DFT results

According to isotropic Eliashberg theory in PBEsol, LiHg3 (P6_3/mmc) has a T_c (isotropic Migdal–Eliashberg) of 1.6 K. Experimentally, it has a superconducting temperature of 1.7 K (DO_19).

At the optB86b-vdW level, Bi(NH2)Se (Immm) shows a magnetic moment of 0.00 Bohr magnetons per atom.

At the G0W0@r²SCAN level, HgF2·H2O (Cm) (start: r²SCAN) shows a lowest direct r2SCAN+G0W0 bandgap of 4.91 eV and a minimum direct gap minus fundamental gap from G0W0 on top of r2SCAN of 0.07 eV.

At the phonons alone in PBEsol, at 300 K level, Heusler LiAg2In (Fm-3m) shows an electron mean free path at 300 K of 13.7 nm.

According to HSE, KZnBN2 (P4/mmm) has a magnetic moment of 0.00 Bohr magnetons per atom.

At the r²SCAN level, ScNbGe (P4/nmm) shows a volume per atom of 19.0 Å³/atom.

At the r²SCAN+D4 level, GaGe3HTe4 (P3m1) shows a formation energy per atom of -0.07 eV atom⁻¹.

At the r²SCAN level, LiPd6ZnIn4 (P-3m1) shows a formation energy per atom of -0.59 eV atom⁻¹.

According to r²SCAN, ScBeSiAs (P4/nmm) has an energy relative to competing phases of 221 meV atom⁻¹ and a density of states at the Fermi level of 0.17 per eV per atom.

At the r²SCAN+rVV10 level, LaFeN2 (I-42d) shows a largest local moment of 3.18 Bohr magnetons, a saturation magnetization of 0.00 T and an energy gain of the FM state over the most stable alternative spin configuration of -465 meV per magnetic atom.

According to r²SCAN with independent particles and HSE06's gap, at 589 nm, Hg2Ge2O5 (C2) has a birefringence at 589 nm (if below the direct band gap) of 0.406 and a refractive index at 589 nm (for photon energies below the direct gap) of 2.03.

According to HSE, Na2CaB2O5 (C2) has a theoretical direct band gap of 4.60 eV.

At the r²SCAN, static, by perturbation theory level, RbCdAs3O6 (P3) shows a powder d_eff in the static limit of 10.34 pm/V and a static SHG coefficient d for parallel polarizations in the optimal direction of 14.90 pm/V.

At the HSE level, K2BeZnP2 (Pmmn) shows a volume per atom of 22.7 Å³/atom.

At the r²SCAN level, LaAcF6 (P-6m2) shows a formation energy per atom of -4.52 eV atom⁻¹.

According to HSE, Y2O2(CO3) (yttrium dioxycarbonate) (Cmcm) has a theoretical E_gap of 6.01 eV.